DFT results

a-Si2N2O terminated by NH2 (1.7 nm⁻²), OH (3.4 nm⁻²) and NH (3.4 nm⁻²), surface Si atom (bonded to O and 3 N, and to O of the adsorbate; 2.0 Å below the adsorbate-free surface's top heavy atom) beside intact adsorbed MeCHO, coverage 0.85 per nm² / r2SCAN+rVV10 (remark: one small patch, and a learned potential made the glass; the surface is metastable, as it has a lower form; at best metastable, as a reacted form is lower) / d_Si-O: 1.65 Å / distance from Si to its nearest bonded N neighbour: 1.80 Å / longest Si–N bond: 2.09 Å / silicon–oxygen bond distance to the adsorbate: 1.70 Å